First-principles data

Within DFT-r2SCAN, CaYF5(110) [C2/c, #15] is found to have a surface energy σ of 0.50 J/m^2.

Within DFT-r2SCAN, Nd4NiGa18 [I4/mmm, #139] (remark: 4f levels left out) is found to have a computed VBM–CBM gap of 0.00 eV.

Within r²SCAN+rVV10, Ag2CuPTe4(312) [I-4, #82] is found to have a surface energy σ of 0.43 J/m^2.

Within r²SCAN+rVV10, cadmium(II) iodide(111) [I-42d, #122] is found to have a surface energy σ of 0.27 J/m^2.